Calculations on Y₄Ru₃Ga in P4/mmm with r²SCAN yield a nearest-neighbour Y–Ru distance of 2.94 Å and a nearest-neighbour Y–Ga distance of 3.01 Å.
With r²SCAN, we obtain for Cs₂Ti₂O₅ in C2/m a nearest-neighbour Ti–O distance of 1.72 Å and a nearest-neighbour Cs–O distance of 3.05 Å.
With r²SCAN, we obtain for Ba6Mg23 in Fm-3m a bulk modulus B0 of 26 GPa.
With r²SCAN+U, we obtain for Sr5Mn5O13 in P4/m a rigidity modulus of 86.5 GPa, a Young's modulus of elasticity of 213 GPa, a Poisson's ratio σ of 0.23, a calculated density of 5.40 g/cc, a B of 133 GPa and an A^U of 0.14.